DFT results

| Crystal | Space group | Method | Density [g/cm³] | Energy above competing phases [meV/atom] | Cohesive energy [eV/atom] |
|---|---|---|---|---|---|
| Bi₇Ru₁₆AsO₄₈ | Cm, monoclinic | r²SCAN | 7.15 | 67 | 4.70 |